DFT results

Compound	Symmetry	Method	Remark	Result
ordered In0.25Ga0.5Al0.25S	#156	r2SCAN	-	hole mass (harmonic mean over directions) 0.624 m_e
Ba2OsGaO6	Fm-3m	HSEsol	not the ground state	theoretical band gap 1.89 eV
ordered GaP0.5As0.25Sb0.25	#8	PBEsol	-	density 4.928 g/cm³; mean distance to the nearest neighbour 2.400 Å; lattice constant a 13.25 Å; lattice constant b 4.003 Å; lattice constant c 6.935 Å; β of the conventional cell 100.1 °
NiPtSi2	#99	rev-vdW-DF2	-	density of states within about 0.2 eV of the Fermi level 0.268 states/eV per atom; mean Fermi velocity 5.637 10⁵ m/s